Computed values

## rhombohedral Sn2BiLiO6 [R3], pressurized to 8 GPa
SCAN results
computed bandgap: 2.72 eV

## trigonal InGa2N3 [P-3m1]
MACE-MPA-0 (machine-learned potential) results
V/N: 10.8 A^3/atom

## KMoS2 [P-1], -2% uniaxial strain along [100]
PBEsol results
V/N: 18.8 A^3/atom

## L12 Ni3Ge
PBEsol results
remark: without LO-TO splitting
highest optical phonon frequency at Γ: 297 cm-1